| Formula | Symmetry | System | Theory | E$_{vac}$ − E$_F$ [eV] |
|---|---|---|---|---|
| Sc2ZrZn | P4/mmm | (110) surface, 6.8 Å film | PBEsol | 3.57 |